First-principles data

At the G0W0@r2SCAN level, tetragonal ordered AgIn0.5Ga0.5S2 (I-4) shows a Nv*K* (electrons, G_0W_0) of 0.9, a G0W0 electron effective mass along the lightest direction of 0.17 mₑ, a G₀W₀ conduction-band effective mass in the heavy-mass direction of 0.18 mₑ, an assured Fermi surface complexity factor for electrons from G0W0 of 0.9 and an assured electron density-of-states effective mass (G0W0) of 0.17 mₑ.
According to G0W0@r2SCAN, Ag4SiO4 (P42/n) has a Nv*K* (electrons, G_0W_0) of 1, a G0W0 electron effective mass along the lightest direction of 0.70 mₑ, a G₀W₀ conduction-band effective mass in the heavy-mass direction of 1.12 mₑ, an assured Fermi surface complexity factor for electrons from G0W0 of 1 and an assured electron density-of-states effective mass (G0W0) of 0.80 mₑ.
According to G0W0@r2SCAN, fergusonite lutetium niobate has a Nv*K* (electrons, G_0W_0) of 2.9, a G0W0 electron effective mass along the lightest direction of 1.23 mₑ, a G₀W₀ conduction-band effective mass in the heavy-mass direction of 6.02 mₑ, an assured Fermi surface complexity factor for electrons from G0W0 of 1.5 and an assured electron density-of-states effective mass (G0W0) of 2.52 mₑ.
According to G0W0@r2SCAN, trirutile magnesium tantalate has a Nv*K* (electrons, G_0W_0) of 4.1, a G0W0 electron effective mass along the lightest direction of 0.90 mₑ, a G₀W₀ conduction-band effective mass in the heavy-mass direction of 2.94 mₑ, an assured Fermi surface complexity factor for electrons from G0W0 of 4.1 and an assured electron density-of-states effective mass (G0W0) of 4.34 mₑ.
According to G0W0@r2SCAN, tetragonal Ba3 O5 Ti1 (I4/mcm) has a Nv*K* (electrons, G_0W_0) of 1, a G0W0 electron effective mass along the lightest direction of 0.94 mₑ, a G₀W₀ conduction-band effective mass in the heavy-mass direction of 1.61 mₑ, an assured Fermi surface complexity factor for electrons from G0W0 of 0.9 and an assured electron density-of-states effective mass (G0W0) of 1.23 mₑ.
At the G0W0@r2SCAN level, tetragonal ordered MgSe0.2S0.8 (I4/mmm) shows a Nv*K* (electrons, G_0W_0) of 2.7, a G0W0 electron effective mass along the lightest direction of 0.35 mₑ, a G₀W₀ conduction-band effective mass in the heavy-mass direction of 0.35 mₑ, an assured Fermi surface complexity factor for electrons from G0W0 of 1.1 and an assured electron density-of-states effective mass (G0W0) of 0.35 mₑ.
According to G0W0@r2SCAN, monoclinic Ag2 Hg1 S1 Sn1 Te3 (Cm) has a Nv*K* (electrons, G_0W_0) of 0.8, a G0W0 electron effective mass along the lightest direction of 0.10 mₑ, a G₀W₀ conduction-band effective mass in the heavy-mass direction of 0.12 mₑ, an assured Fermi surface complexity factor for electrons from G0W0 of 0.8 and an assured electron density-of-states effective mass (G0W0) of 0.10 mₑ.
According to G0W0@r2SCAN, hexagonal B2 Ba3 O12 Ti3 (P-62m) has a Nv*K* (electrons, G_0W_0) of 1.5, a G0W0 electron effective mass along the lightest direction of 0.71 mₑ, an assured Fermi surface complexity factor for electrons from G0W0 of 1.5 and an assured electron density-of-states effective mass (G0W0) of 2.16 mₑ.